{"compound": "gaseous SnClBr", "system": "name: bromochlorotin", "method": "ωB97M-V//ωB97X-D3(BJ)", "multiplicity of the most stable spin state": 1}
{"compound": "gaseous VBr⁻", "system": "anion of: vanadium monobromide", "method": "ωB97M-V//ωB97X-D3(BJ)", "remark": "a ground state's spin is unsure", "multiplicity of the most stable spin state": 4}